Relaxed structures from a DFT study of the reaction CH3* + H* → CH4(g) (recombinative desorption) at two bonded surface atoms (Ga-CH3 and N-H) on otherwise clean GaN(10-10), with one In atom in the nearest like top site that isn't bonded to the site

They can include metastable forms and reference structures, such as a clean host or a free molecule. Learned potentials proposed many of the starting structures, and made any amorphous part.

A slab (CGa47H20InN48), relaxed in r2SCAN+rVV10 with the first 48 atoms held:
117
Lattice="12.7076 0 0 0 10.3482 0 0 0 25" pbc="T T F"
H 0 4.658 6
H 3.177 4.658 6
H 6.354 4.658 6
H 9.531 4.658 6
H 0 9.832 6
H 3.177 9.832 6
H 6.354 9.832 6
H 9.531 9.832 6
H 0 2.281 6.529
H 3.177 2.281 6.529
H 6.354 2.281 6.529
H 9.531 2.281 6.529
H 0 7.455 6.529
H 3.177 7.455 6.529
H 6.354 7.455 6.529
H 9.531 7.455 6.529
Ga 0 0 7.483
Ga 3.177 0 7.483
Ga 6.354 0 7.483
Ga 9.531 0 7.483
N 0 1.949 7.483
N 3.177 1.949 7.483
N 6.354 1.949 7.483
N 9.531 1.949 7.483
Ga 0 5.174 7.483
Ga 3.177 5.174 7.483
Ga 6.354 5.174 7.483
Ga 9.531 5.174 7.483
N 0 7.123 7.483
N 3.177 7.123 7.483
N 6.354 7.123 7.483
N 9.531 7.123 7.483
Ga 1.589 2.587 8.4
Ga 4.765 2.587 8.4
Ga 7.942 2.587 8.4
Ga 11.119 2.587 8.4
N 1.589 4.536 8.4
N 4.765 4.536 8.4
N 7.942 4.536 8.4
N 11.119 4.536 8.4
Ga 1.589 7.761 8.4
Ga 4.765 7.761 8.4
Ga 7.942 7.761 8.4
Ga 11.119 7.761 8.4
N 1.589 9.71 8.4
N 4.765 9.71 8.4
N 7.942 9.71 8.4
N 11.119 9.71 8.4
N 1.598 1.935 10.231
N 4.765 1.926 10.21
N 7.931 1.929 10.219
N 11.12 1.929 10.219
Ga 1.587 5.126 10.247
Ga 4.761 5.134 10.236
Ga 7.943 5.128 10.242
N 1.588 7.091 10.218
N 4.766 7.096 10.218
N 7.942 7.093 10.219
N 11.118 7.092 10.219
Ga 1.588 10.321 10.242
Ga 4.767 10.316 10.24
Ga 7.943 10.315 10.243
Ga 11.118 10.313 10.243
Ga 11.123 5.127 10.253
Ga 0.007 2.583 11.125
Ga 6.33 2.566 11.14
Ga 9.522 2.58 11.101
Ga -0.001 7.761 11.1
Ga 3.174 7.771 11.091
Ga 6.357 7.77 11.094
Ga 9.532 7.761 11.103
N 3.177 9.697 11.147
Ga 3.201 2.569 11.159
N 0.009 4.524 11.188
N 3.183 4.519 11.177
N 6.342 4.513 11.158
N 9.528 4.52 11.169
N -0.001 9.693 11.152
N 6.355 9.7 11.159
N 9.531 9.697 11.163
N 3.301 1.897 12.977
N 6.352 1.923 12.993
N 9.506 1.903 12.991
N 12.619 1.874 12.976
Ga 6.391 5.125 13.017
Ga 3.142 5.152 13.032
N 3.179 7.096 12.98
N 6.36 7.067 12.984
N 9.526 7.075 12.993
N 12.705 7.102 12.991
Ga 9.527 5.133 13.093
Ga 0.001 5.155 13.109
Ga 3.199 10.319 13.06
Ga 6.363 10.329 13.082
Ga 9.527 10.307 13.09
Ga 12.684 10.293 13.068
Ga 7.926 2.72 13.629
Ga 11.078 2.729 13.623
Ga 1.591 7.916 13.642
Ga 4.776 7.909 13.594
Ga 7.94 7.902 13.629
Ga 11.11 7.898 13.636
In 1.61 2.667 13.938
N 4.768 4.506 13.859
N 7.933 4.517 13.904
N 11.118 4.519 13.902
N 1.593 9.722 13.878
N 4.777 9.68 13.874
N 7.94 9.687 13.894
N 11.109 9.683 13.905
Ga 4.812 2.522 14.038
N 1.601 4.706 14.018
H 4.776 4.825 14.828
C 4.766 2.083 15.948
H 4.74 1.002 16.086
H 3.888 2.521 16.433
H 5.644 2.482 16.462
